Simulation summary

PtPdCu2 (space group C2/m) by EAM (force field) → polycrystalline shear modulus in the Voigt-Reuss-Hill approximation 47.89 GPa, Young's modulus E in the Hill approximation 131.4 GPa, isotropic Poisson ratio (VRH) 0.371, aggregate compressional wave velocity VP 4.144 km/s, aggregate shear-wave velocity VS 1.874 km/s, θD from elastic constants 267.2 K
Lu4S5O (space group C2) by MACE-MPA-0+D3(BJ) (machine-learned potential) → polycrystalline shear modulus in the Voigt-Reuss-Hill approximation 29.70 GPa, Young's modulus E in the Hill approximation 80.11 GPa, frequency of the highest optical mode at Γ in the computed cell 386.2 1/cm, ΔE_mix vs. R-3c Lu2S3 and R-3c Lu2O3 102.4 meV atom⁻¹, isotropic Poisson ratio (VRH) 0.348, aggregate compressional wave velocity VP 4.298 km/s
GaAsP2 (space group Cm) by PET-OMat-S+D3(BJ) (machine-learned potential) → polycrystalline shear modulus in the Voigt-Reuss-Hill approximation 40.54 GPa, Young's modulus E in the Hill approximation 97.68 GPa, isotropic Poisson ratio (VRH) 0.205
AgBi2S3Br (space group P2_1/m) by SevenNet-l3i5 (machine-learned potential) → polycrystalline shear modulus in the Voigt-Reuss-Hill approximation 12.27 GPa, Young's modulus E in the Hill approximation 33.52 GPa, isotropic Poisson ratio (VRH) 0.366, aggregate compressional wave velocity VP 2.942 km/s, aggregate shear-wave velocity VS 1.354 km/s, θD from elastic constants 155.6 K
HfWCN (space group P3m1) by PET-OMAD-S (machine-learned potential) → polycrystalline shear modulus in the Voigt-Reuss-Hill approximation 172.6 GPa, Young's modulus E in the Hill approximation 431.1 GPa, c11 523.1 GPa, c12 141.5 GPa, c13 154.8 GPa, c33 640.7 GPa
Zn5S4Se (space group R3m) by PET-OMat-S (machine-learned potential) → polycrystalline shear modulus in the Voigt-Reuss-Hill approximation 32.48 GPa, Young's modulus E in the Hill approximation 83.75 GPa, c11 118.1 GPa, c12 44.22 GPa, c13 36.31 GPa, c33 126.6 GPa
ordered Sn0.75Si0.125Ge0.125O2 (space group Pmmm) by MACE-MPA-0 (machine-learned potential) → polycrystalline shear modulus in the Voigt-Reuss-Hill approximation 90.54 GPa, Young's modulus E in the Hill approximation 233.3 GPa, frequency of the highest optical mode at Γ in the computed cell 762.8 1/cm, ΔE_mix vs. Immm Sn3GeO8 and Immm Sn3SiO8 2.138 meV atom⁻¹
ordered Ge0.375Sn0.375Si0.25 (space group Cm) by PET-MAD-S 1.6 (machine-learned potential) → polycrystalline shear modulus in the Voigt-Reuss-Hill approximation 26.61 GPa, Young's modulus E in the Hill approximation 68.54 GPa, frequency of the highest optical mode at Γ in the computed cell 366.6 1/cm, ΔE_mix vs. Cm Ge3Si5 and Cm Ge3Sn5 47.03 meV atom⁻¹
L10 PdNi (space group P4/mmm) by EAM (force field) → polycrystalline shear modulus in the Voigt-Reuss-Hill approximation 49.44 GPa, Young's modulus E in the Hill approximation 134.1 GPa, c11 227.1 GPa, c12 94.85 GPa, c13 140.9 GPa, c33 188.5 GPa
LaY2AlO6 (space group R3) by DFT (PBEsol) → polycrystalline shear modulus in the Voigt-Reuss-Hill approximation 54.55 GPa, Young's modulus E in the Hill approximation 145.8 GPa, c11 263.3 GPa, c12 144.2 GPa
AuCuAl4 (space group I422) by PET-OMAD-S (machine-learned potential) → polycrystalline shear modulus in the Voigt-Reuss-Hill approximation 32.30 GPa, Young's modulus E in the Hill approximation 88.07 GPa, c11 156.3 GPa, c12 82.45 GPa, c13 78.81 GPa, c33 175.0 GPa
ordered InSb0.75As0.25 (space group P-43m) by PET-OMAD-S (machine-learned potential) → polycrystalline shear modulus in the Voigt-Reuss-Hill approximation 20.68 GPa, Young's modulus E in the Hill approximation 53.52 GPa, ΔE_mix vs. F-43m InSb and F-43m InAs 11.65 meV atom⁻¹, isotropic Poisson ratio (VRH) 0.294, Vickers hardness HV from an empirical formula 3.122 GPa, aggregate compressional wave velocity VP 3.535 km/s